| Crystal | Space group | System | Theory | Remark | Highest zone-center phonon frequency [cm-1] |
|---|---|---|---|---|---|
| V2Nb4C3 (vanadium niobium carbide) | No. 164 | - | DFT-PBEsol | without LO-TO splitting | 658 |
| Rh5Mg | Cmmm | - | HSE12 | without LO-TO splitting | 315 |
| AuAsTe | No. 8 | - | HSE06+D3(BJ) | without LO-TO splitting | 231 |
| TaK3S2Se2 | No. 42 | - | PET-OMAD-S (machine-learned potential) | without LO-TO splitting | 424 |
| spinel nickel orthogermanate | - | under biaxial strain of +2% in the (001) plane | rigid-ion Morse (force field) | without LO-TO splitting | 869 |
| ScBaGeF | No. 129 | lattice parameters set to BaAlGeF values | DFT (r2SCAN) | without LO-TO splitting | 301 |
| Ti6NbAlC4 (titanium niobium aluminum carbide) | No. 187 | - | PET-MAD-S 1.6 (machine-learned potential) | without LO-TO splitting | 632 |
| Tl2CuPS2 | No. 119 | - | PET-OMat-S (machine-learned potential) | without LO-TO splitting | 268 |